{"formula": "8H-SiC", "experiment": "SiC (phase not stated): electron mass 0.6 m_e", "xc": "HSE06 hybrid DFT", "conduction-band effective mass [m_e]": 0.37}
{"formula": "ordered GeSe0.25Te0.75", "sg": "Pm, no. 6", "case": "uniaxial [100] strain of -0.8%", "xc": "r2SCAN+rVV10", "remark": "doubtful: the cells may differ in a second way, such as a distortion that only some of them made, so their differences needn't come from the stated change", "conduction-band effective mass [m_e]": 0.15}
{"formula": "SbNO", "sg": "I212121, no. 24", "case": "uniaxial [001] strain of -1.5%", "xc": "r2SCAN meta-GGA", "conduction-band effective mass [m_e]": 0.45}
{"formula": "calcite-type MnCO3", "xc": "r2SCAN meta-GGA", "conduction-band effective mass [m_e]": 1.36}